DFT results

FeSrO6I in P312, no. 149 | r²SCANh (remark: not the ground state) | calculated widest gap near the Fermi level 2.611 eV | calculated gap between filled and empty levels 2.611 eV | largest spin moment on one atom 4.139 μB